DFT results

eta-Fe₅Si₃ by DFT (LDA) → average DOS within approximately ±0.4 eV of the Fermi level 1.002 states/eV per atom, electron spin polarization in an energy window around EF -32.75 %, largest on-site spin moment 1.654 Bohr magnetons [expt.: ordered moment = 1.55 μB (Mn5Si3 type, for Fe, other of two inequivalent Fe sites)]
In₄Ga₃As₂Sb₅ (space group P1, No. 1), neutral In-on-As antisite defect (InAs) (next to 4 Ga and 2 In), calculated in a cell of 28 atoms by GAM → average DOS within approximately ±0.4 eV of the Fermi level 0.471 states/eV per atom
Ta₃Cu₂ (space group I4/mmm, No. 139), neutral Cu monovacancy (VCu), calculated in a cell of 25 atoms by DFT (r2SCAN) → average DOS within approximately ±0.4 eV of the Fermi level 0.558 states/eV per atom
Mo₃ReS₄Se₄ (space group Pmm2, No. 25), neutral interstitial H (Hᵢ), calculated in a cell of 24 atoms by r2SCAN+D3(BJ) → average DOS within approximately ±0.4 eV of the Fermi level 0.407 states/eV per atom